Task: estimate the r2SCAN result for CeUO$_{5}$ (C2/c, No. 15).
Answer: calculated minimum direct band gap with spin-orbit coupling 1.50 eV

Q: What does r2SCAN give for MnPt$_{3}$ (I4/mmm, No. 139)?
A: The logarithmic volume derivative of the magnetic moment is 0.42 and the bulk modulus B is 223 GPa.

Task: estimate the r2SCAN result for Ti4CN2 (Cmcm).
Answer: bulk modulus 250 GPa

Q: What does r2SCAN give for Mo2CuGa5 (P-4m2)?
A: The G-modulus is 100 GPa, the modulus of elasticity is 249 GPa, the Poisson's ratio (μ) is 0.24, the density ρ is 8.67 g/cm^3, the bulk modulus B is 160 GPa and the A$_{U}$ is 0.30.

Task: estimate the r2SCAN result for monoclinic LaPt$_{2}$Ge$_{2}$ (P2$_{1}$/c, No. 14).
Answer: density of states at the Fermi energy 0.38 per eV per atom

Task: estimate the r2SCAN result for La$_{2}$RhCuGe$_{2}$ (P$\bar{6}$m2, No. 187).
Answer: V/N 22.4 Å³ per atom

Q: What does r2SCAN give for Y$_{3}$Pt$_{3}$Al (Cmcm, No. 63)?
A: The mean Y Bader volume is 15.7 Å³, the mean Pt Bader volume is 30.9 Å³ and the mean Al Bader volume is 10.6 Å³.

Task: estimate the r2SCAN+rVV10 result for EuYbH$_{2}$I$_{2}$ (P4mm, No. 99).
Answer: electron density-of-states effective mass 0.24 m_e, effective density of states in the conduction band at room temperature 2.9e+18 cm^-3, E(next same-spin CB) − E(lowest CB) 0.98 eV, energy offset to the CBM of the other spin channel 0.13 eV, valence-band separation E$_{v1}$ − E$_{v2}$ within the VBM spin channel 0.00 eV and absolute VBM↑–VBM↓ separation 0.03 eV

Q: What does r2SCAN give for Ca3CuAg2 (Pnma)?
A: The V$_{zz}$(Cu) is 3.96 ×10²¹ V/m², the EFG asymmetry (Cu) is 0.13, the Cu NQCC (absolute value) is 21.1 MHz and the highest nuclear quadrupole resonance frequency of copper is 10.6 MHz.

Task: estimate the r2SCAN+rVV10 result for C$_{10}$H$_{18}$N$_{4}$O$_{2}$ (P2$_{1}$2$_{1}$2, No. 18).
Answer: conduction-band effective mass 7.00 m_e

Q: What does r2SCAN+rVV10 shifted to the HSE06 gap give for C$_{9}$H$_{4}$ClErN$_{2}$O$_{8}$ (P$\bar{1}$, No. 2)?
A: The n(589 nm) at 13° from the a axis is 1.61, the real part of the refractive index at 589 nm with the electric field 16° off the b axis is 1.91 and the 589 nm refractive index for polarization 32° off the c-axis is 2.12.

Q: What does r2SCAN give for MgZr$_{3}$N (C2/m, No. 12)?
A: The real part of the dielectric function at 633 nm is 0.46 and the imaginary part of the dielectric function at 633 nm is 21.

Task: estimate the r2SCAN shifted to the HSE06 gap result for Sr$_{2}$PtH$_{6}$ (Cmce, No. 64).
Answer: static refractive index n(0) 2.73, high-frequency dielectric constant ε$_{∞}$ 7.46, refractive index n (λ = 589 nm) 4.70, long-wavelength refractive-index anisotropy 0.817, Δn at 589 nm 3.275 and energy at which direct absorption first reaches 1 per micrometre 2.11 eV

Q: What does r2SCAN+rVV10 give for C12H12Cl2CuN4O10 (P-1)?
A: The J$_{s}$ is 0.028 T.

Q: What does r2SCAN+rVV10 give for Sc₂In₃UTe₆ (C2/m, #12)?
A: The magnitude of m$_{s}$(U) with SOC is 2.56 Bohr magnetons and the spin contribution to the total magnetic moment with SOC is 2.89 μB per formula unit.

Task: estimate the r2SCAN+U result for Ca$_{2}$MnO$_{3}$ (I4/mmm, No. 139).
Answer: basal-plane hole effective mass 3.9 m_e and hole effective mass along [001] 2.6 m_e